Computed values

We ran r²SCAN on Sb at the Σ3 (111)[1-10] symmetric tilt grain boundary in fcc Cu (one solute atom per 0.66 nm²) (remark: this method missed its lab check) and found that its segregation energy from a substitutional site in bulk Cu (negative if bound) (most stable site) is 0.00 eV.